Calculated properties

| crystal | space group | system | method | remark | result |
|---|---|---|---|---|---|
| rhombohedral Al$_3$InP$_4$ | R3m | neutral In-on-P antisite (In$_{P}$) (site 1 of 4), 32-atom cell | HISS | doubtful | net spin moment of the cell 0.500 μB; largest spin moment on one atom 0.060 μB |
| PrCu2Sn2 | P4/nmm | (100) surface, 4.4 Å film | DFT (PBEsol) | - | mean distance to the nearest neighbour 2.659 Å; distance between the film's outermost nuclei 3.051 Å; shortest distance between two atoms 2.581 Å |
| Hf5RhSb2 | I4/mcm | (101) surface, 7.3 Å film | hybrid DFT (HSE06) | - | work function 3.67 eV |
| cubic Ni$_2$Y$_2$O$_7$ | Fd$\bar{3}$m | substitutional P impurity at the O site (P$_{O}$) (next to 2 Ni), 1 in 28 | r2SCAN+rVV10 | - | substitution energy 1.16 eV |